{"compound": "reaction IrCl3(NH2)(g) + e⁻ → IrCl2(NH2)(g) + Cl⁻(g)", "method": "CCSD(T)//ωB97X-D3(BJ)", "remark": "not checked against measurements", "thermodynamic threshold (T = 0 K) [eV]": -1.20}